Simulation summary

Formula & Case & Method & Remark & Result \\
\hline
wurtzite-structure AlN containing 8.33 at.% calcium and 8.33 at.% silicon relative to total cations & (0001) film with ε$_{xx}$ = ε$_{yy}$ = +1% in the film plane, one Al$_{40}$Ca$_{4}$Si$_{4}$N$_{48}$ SQS supercell, all dipoles reversed together via the layered hexagonal structure & PBEsol & the same calculation in r2SCAN+rVV10 missed its lab check; real films switch at far lower fields & intrinsic coercive field from the path's steepest slope (forward) 33.3 MV/cm; intrinsic coercive field from the path's steepest slope (backward) 33.6 MV/cm \\
amorphous 1:3:6 indium-gallium-zinc oxide & O atom (bonded to 1 Ga and 3 Zn; 3.80 Å from the defect) at interstitial H (charge +1; as a hydroxyl; nearest metals Zn at 2.4 Å, Zn at 2.5 Å, Zn at 2.6 Å, Zn at 2.8 Å and Zn at 2.9 Å) & HSE06 on r²SCAN geometries & such values missed their lab check; a learned potential made the glass; includes a lasting rearrangement of the glass; the sign means little, as η is near 1 & quadrupole coupling C_Q of ¹⁷O 1.91 MHz \\